Compound & Symmetry & Theory & Result & measured \\
\hline
AcGeIrO6 & P-31c & r2SCAN & electrons per atom (filled shells, Ge 4p) 0.9; band centre from the valence band top (filled shells, Ge 4p) -5.73 eV; electrons per atom (filled shells, Ir 5d) 6.3; band centre from the valence band top (filled shells, Ir 5d) -4.39 eV; electrons per atom (filled shells, O 2p) 4.8; band centre from the valence band top (filled shells, O 2p) -3.89 eV & - \\
ErMn4Al8 & I4/mmm & r2SCAN & resistivity times mean free path along worst axis 36.7 ×10⁻¹⁶ Ω m² & - \\
monoclinic LaN$_{6}$Pa$_{3}$ & P2$_{1}$/m, monoclinic & r2SCAN & volume 15 Å³ per atom & - \\
trigonal Ba$_{4}$LaNb$_{3}$O$_{15}$Ti & P3m1, trigonal & r2SCAN & gap slope with pressure 14.0 meV/GPa; computed gap slope with log volume -1.83 eV; computed least direct gap slope with log volume -1.73 eV; hydrostatic bulk modulus 131 GPa & - \\
tetragonal Au$_{2}$InLaSn & P4/nmm, tetragonal & r2SCAN & quadrupole coupling size (In) 99.0 MHz; highest NQR line (In) 16.5 MHz; field gradient Vzz (Sn) 3.28 ×10²¹ V/m²; field gradient's asymmetry (Sn) 0.00 & - \\
orthorhombic CoPt$_{2}$ & Cmcm, orthorhombic & r2SCAN & formation energy 0.0 eV per atom & - \\
C11H8HgI3N3O & C2/m & r²SCAN+rVV10 & nearest neighbours (N–H) 1.01 Å; nearest neighbours (C–H) 1.08 Å; nearest neighbours (C–O) 1.22 Å; nearest neighbours (C–N) 1.32 Å; nearest neighbours (C–C) 1.38 Å; nearest neighbours (C–I) 2.10 Å & - \\
orthorhombic PZr$_{2}$ & Pnma, orthorhombic & r2SCAN & mean Bader charge (Zr) 0.97 e; mean Bader charge (P) -1.95 e & - \\
Ba2LaCu4O8 & Cmmm & r2SCAN & nearest neighbours (Cu–O) 1.81 Å; nearest neighbours (La–O) 2.52 Å; nearest neighbours (Ba–O) 2.78 Å & - \\
BaGeO3 & P212121 & r²SCAN shifted to the HSE06 gap & refractive index at 589 nm (along a) 1.74; refractive index at 589 nm (along b) 1.77; refractive index at 589 nm (along c) 1.77 & BaGeO3 (hexagonal): refractive index 1.726 (at 589 nm, greatest principal value), refractive index 1.678 (at 589 nm, least principal value) \\
monoclinic AgBaCl$_{4}$Cs & P2$_{1}$/m, monoclinic & r²SCAN+rVV10 & distance to the next valence band 0.00 eV & - \\
orthorhombic Ag$_{2}$GaMg$_{5}$ & Pbam, orthorhombic & r2SCAN & states at the Fermi level per eV per atom of its element (Ag 4d) 0.029; states at the Fermi level per eV per atom of its element (Ga 4s) 0.058; states at the Fermi level per eV per atom of its element (Ga 4p) 0.46 & - \\